Q: What does HSE06+D3(BJ) give for ErHBr2 (space group P63/mmc)?
A: The mean atomic volume is 20.7 Å³/atom.